cubic BAs, Ti_B, q = -1, spin moment 2 μB, Ti relaxed off-site into an interstitial-vacancy-like configuration, defect density 1e20 cm⁻³, without phonon-carrier scattering by r2SCAN + T-matrix and Boltzmann transport (remark: this method missed its lab check on dopants that give free carriers; leaves out scattering by the defect's spin or reorientation) → mean phonon-defect scattering rate at 1.5 THz (mass perturbation only) 0.059 ns⁻¹, mean phonon-defect scattering rate at 2 THz (mass perturbation only) 0.21 ns⁻¹, mean phonon-defect scattering rate at 3 THz (mass perturbation only) 1.5 ns⁻¹, mean phonon-defect scattering rate at 4 THz (mass perturbation only) 9.8 ns⁻¹, mean phonon-defect scattering rate at 6 THz (mass perturbation only) 12 ns⁻¹, mean phonon-defect scattering rate at 8 THz (mass perturbation only) 4.6 ns⁻¹